Mo2SSe3 (space group Pmc21), sheet, 1 layer by HISS (remark: doubtful) → ionization potential 6.19 eV
AgCuF6 (space group R-3), (10-10) surface, 6.1 Å film by r2SCAN+rVV10 → ionization potential 9.13 eV
InGaPSb (space group P3m1), (11-20) slab, 4.2-Å-thick slab by r2SCAN+D3(BJ) → ionization potential 5.44 eV
K2Mg2Si2O7 (space group P-31m), (10-10) slab, 13.2-Å-thick slab by r2SCAN+rVV10 → ionization potential 4.39 eV
monoclinic GeO2, (001) slab, 7.0-Å-thick slab by HSE06 hybrid DFT → ionization potential 8.87 eV
Ag2SnTiS4 (space group Pmn21), (010) slab, 13.1-Å-thick slab by MVS → ionization potential 5.75 eV
RbCdIrCl6 (space group P312), (11-20) slab, 6.5-Å-thick slab by r2SCAN+rVV10 → ionization potential 6.50 eV
BaGdO3 (space group R-3c), (10-10) slab, 7.1-Å-thick slab by DFT (PBEsol) → ionization potential 4.85 eV
SbAsO3 (space group P21/c), sheet, 1 layer by rVV10 → ionization potential 6.07 eV
Rb2PdH2 (space group I4/mmm), (001) slab, 6.3-Å-thick slab by HISS → ionization potential 2.25 eV
Mg6SSe5 (space group C2/m), (010) slab, 5.7-Å-thick slab by r2SCAN meta-GGA → ionization potential 4.77 eV
Hf2Zr2S7Se (space group Cm), 2D sheet, 1-layer by v2-sregTM → ionization potential 6.39 eV
La2NSeF (space group C2/m), (110) slab, 15.1-Å-thick slab by DFT-LDA → ionization potential 4.54 eV
BaHfSe3 (space group Cmcm), (001) slab, 13.0-Å-thick slab by DFT-LDA → ionization potential 4.76 eV
Sn2TeSe6 (space group C2/m), 2D sheet, 2L by vdW-DF-C09 → ionization potential 5.66 eV
Cs4RbCuSb2 (space group R-3m), (10-10) slab, 9.1-Å-thick slab by HSE12 → ionization potential 1.53 eV